Computed values

Compound	System	Functional	Result
gaseous RuH4⁺	doublet, rearranged, cation of: ruthenium tetrahydride	ωB97X-D3(BJ)	d_min(Ru–H) 1.645 angstrom
gaseous RuH2(PF3)2⁺	doublet, rearranged, cation of: dihydridobis(trifluorophosphine)ruthenium	ωB97X-D3(BJ)	d_min(Ru–H) 1.604 angstrom; d_min(Ru–P) 2.310 angstrom
gaseous RuH2(CO)3⁻	doublet, anion of: tricarbonyldihydridoruthenium	ωB97X-D3(BJ)	min. Ru-H distance (centre to ligand) 1.594 angstrom; longest centre–ligand distance r_max(Ru–H) 1.670 angstrom; min. Ru-C distance (centre to ligand) 1.898 angstrom; longest centre–ligand distance r_max(Ru–C) 1.908 angstrom; C-Ru-C bond angle (min.) 98 deg; largest ∠C–Ru–C 163 deg